Computed values

With r2SCAN+rVV10, we obtain for polar orthorhombic (Pca21) HfO2 with Zr on 25% of the cation sites, with the dopants filling adjacent cation planes in turn, normal to the polar phase's a axis (stress-free, Hf24Zr8O64 cell, single domain, axis 1 the long one and 3 along the polarization as counted from fluorite) (remark: not checked against measurements) a piezoelectric coefficient e<sub>33</sub> of -1.46 C m⁻², a piezoelectric coefficient e<sub>31</sub> of -1.58 C m⁻², a piezoelectric coefficient e<sub>32</sub> of -1.56 C m⁻², a piezoelectric coefficient e<sub>15</sub> of -0.24 C m⁻² and a piezoelectric coefficient e<sub>24</sub> of 0.66 C m⁻².
Calculations on Ba-substituted polar orthorhombic Hf<sub>0.5</sub>Zr<sub>0.5</sub>O<sub>2</sub> with Ba on 3.12% of cation sites and 1.56% of the O sites vacant to compensate it ((001) film at +3% biaxial strain, one quasi-random Zr16Hf15BaO63 cell, single domain, axis 1 the long one and 3 along the polarization as counted from fluorite) with PBEsol (remark: not checked against measurements) yield a piezoelectric coefficient e<sub>33</sub> of -2.91 C m⁻², a piezoelectric coefficient e<sub>31</sub> of -5.11 C m⁻², a piezoelectric coefficient e<sub>32</sub> of -3.08 C m⁻², a piezoelectric coefficient e<sub>15</sub> of -0.93 C m⁻² and a piezoelectric coefficient e<sub>24</sub> of 0.12 C m⁻².
With r²SCAN, we obtain for Pca2₁ ZrO<sub>2</sub> with Ce on 6.25% of cation sites, the dopants filling neighbouring cation planes one after another along b (stress-free, Zr30Ce2O64 cell, single domain, axis 1 the long one and 3 along the polarization as counted from fluorite) (remark: not checked against measurements) a piezoelectric coefficient e<sub>33</sub> of -1.65 C m⁻², a piezoelectric coefficient e<sub>31</sub> of -1.92 C m⁻², a piezoelectric coefficient e<sub>32</sub> of -1.93 C m⁻², a piezoelectric coefficient e<sub>15</sub> of -0.28 C m⁻² and a piezoelectric coefficient e<sub>24</sub> of 0.73 C m⁻².
With LDA, we obtain for wurtzite ZnO with Be on 25% of the cation sites ((0001) film at 0% biaxial strain, one quasi-random Zn36Be12O48 cell, single domain) (remark: not checked against measurements) a piezoelectric coefficient e<sub>33</sub> of 1.16 C m⁻², a piezoelectric coefficient e<sub>31</sub> of -0.62 C m⁻², a piezoelectric coefficient e<sub>15</sub> of -0.46 C m⁻² and a clamped-film piezoelectric coefficient e<sub>31</sub>,f of -1.14 C m⁻².
With PBEsol, we obtain for wurtzite AlN with Lu on 33.3% of the cation sites ((0001) film at +2% biaxial strain, one quasi-random Al32Lu16N48 cell, single domain) (remark: not checked against measurements) a piezoelectric coefficient e<sub>33</sub> of 2.85 C m⁻², a piezoelectric coefficient e<sub>31</sub> of -0.73 C m⁻², a piezoelectric coefficient e<sub>15</sub> of -0.18 C m⁻² and a clamped-film piezoelectric coefficient e<sub>31</sub>,f of -2.68 C m⁻².